Simulation summary

Calculations on $\mathrm{Sb_{Sn}}$ in ZrSnS$_{2}$Se$_{2}$ [P$\bar{3}$m1, trigonal] (substitution level 1/4) with PET-OMat-S+D3(BJ) (machine-learned potential) yield a substitution energy of 1.00 eV. Calculations on $\mathrm{Al_{Zn}}$ (site 1 of 2) in Mg$_{3}$CdZn$_{2}$O$_{6}$ [Pmm2, orthorhombic] (substitution level 1/8) with DFT-HSE06 yield a substitution energy of -3.05 eV. Calculations on $\mathrm{Cd_{Sc}}$ (15-fold site) in Sc$_{5}$Si$_{3}$ [P6$_{3}$/mcm, hexagonal] (substitution level 1/20) with DFT-r2SCAN yield a substitution energy of 1.56 eV. With DFT (LDA), we obtain for Sn substituting for Sb in Sc2AsSb [P63/mmc] (1 in 8) (remark: doubtful: it includes the strain energy of another functional's geometry) a substitution energy of 1.19 eV. Calculations on N substituting for O (next to 2 Ta) in Sr2TaNb4O9 [P4/mmm] (1 in 18) with DFT-PBEsol yield a substitution energy of 2.40 eV. Calculations on $\mathrm{Li_{Al}}$ (site 4 of 4) in Mo$_{3}$Al$_{8}$ [C2/m, monoclinic] (substitution level 1/24) with PET-OMat-S (machine-learned potential) yield a substitution energy of 0.67 eV. With SevenNet-0 (machine-learned potential), we obtain for $\mathrm{Sn_{Ge}}$ in C11b molybdenum digermanide (substitution level 1/18) a substitution energy of 0.76 eV. With BLYP, we obtain for S substituting for O in Ba2ScSbO6 [Fm-3m] (1 in 24) (remark: doubtful: it includes the strain energy of another functional's geometry) a substitution energy of 3.97 eV. With MACE-MPA-0 (machine-learned potential), we obtain for $\mathrm{Sn_{P}}$ in CsNaCuP [P2$_{1}$/m, monoclinic] (substitution level 1/8) a substitution energy of 1.48 eV. With DFT (LDA), we obtain for $\mathrm{Zn_{Mg}}$ (site 1 of 2) in Mg$_{3}$Sc$_{9}$O$_{2}$ [P$\bar{3}$m1, trigonal] (substitution level 1/6) (remark: doubtful: it includes the strain energy of another functional's geometry) a substitution energy of -0.69 eV. With rVV10, we obtain for $\mathrm{Al_{Cd}}$ (site 5 of 5) in Cd$_{5}$Zn$_{2}$Se$_{3}$Te$_{4}$ [P1, triclinic] (substitution level 1/10) (remark: doubtful: it includes the strain energy of another functional's geometry) a substitution energy of 0.28 eV. With DFT-PBEsol, we obtain for $\mathrm{Hg_{In}}$ in Sc$_{2}$InN$_{3}$ [P2/m, monoclinic] (substitution level 1/4) a substitution energy of 2.97 eV. Calculations on $\mathrm{Zn_{Cu}}$ (site 1 of 2) in Ti$_{2}$IrNiCu$_{2}$Al$_{2}$ [P$\bar{4}$m2, tetragonal] (substitution level 1/8) with GAM (remark: doubtful: it includes the strain energy of another functional's geometry) yield a substitution energy of 0.09 eV. With DFT-HSE06, we obtain for $\mathrm{Mg_{Zn}}$ (site 1 of 2) in HgZn$_{2}$S$_{3}$ [R3m, rhombohedral] (substitution level 1/8) (remark: doubtful: it includes the strain energy of another functional's geometry) a substitution energy of -1.26 eV. With DFT-PBEsol, we obtain for $\mathrm{Hf_{Pu}}$ in PuH$_{3}$ (plutonium trihydride) [P6$_{3}$/mmc, hexagonal] (substitution level 1/6) (remark: not the ground state) a substitution energy of -0.26 eV. With DFT-PBEsol, we obtain for $\mathrm{Zr_{Sr}}$ in SrY$_{3}$Zn$_{4}$ [P4/mmm, tetragonal] (substitution level 1/4) a substitution energy of -0.19 eV.